niobium in place of an titanium atom in amorphous Ti₄₂Si₈N₅₀, arithmetic mean over sites by DFT-r2SCAN (remark: not checked against measurements; a learned potential made the glass; other atoms move most in some hops; sites were chosen for an easy hop of the host's atom) -> vacancy-hop activation energy relative to Ti self-diffusion (migration barrier difference minus binding energy) 0.27 eV